| Compound | System | Method | Remark | Stable charge state throughout the Si band gap [e] |
|---|---|---|---|---|
| a Si dangling bond (backed by three O) with As in place of the Si near the interface of SiO2 on Si(001) | 3.1 Å into the amorphous SiO2 from interface 1 | r2SCAN | one site in one model; shallow levels aren't counted | 0.00 |
| an N vacancy near the interface of Si4O5N2 on Si(001) | 1.9 Å into the amorphous Si4O5N2 from interface 2, at a site bonded to 3 Si | HSE06 | one site in one model; shallow levels aren't counted; the defect moves or rebonds away from this site | 1 |
| interstitial O near the interface of HfO2/SiO2 on Si(001) | 6.5 Å into the Si from interface 1, the upper (001) face of Si against SiO2, bonded to 2 Si at charge 0 | HSE06 | one site in one model; shallow levels aren't counted | 0.00 |
| an N vacancy with added H near the interface of Si3N4 on Si(001) | 0.1 Å into the Si from interface 1 | TASK | one site in one model; shallow levels aren't counted; includes a wider rearrangement of the stack | 0.00 |